Calculated properties

According to r2SCAN meta-GGA, TaMo2 [P4/mmm, no. 123] has a ρ(300 K) of 5 micro-ohm cm.

According to GGA-PBEsol, BaPdAlSi2 [I-4m2, no. 119] has a ρ(300 K) of 25 micro-ohm cm.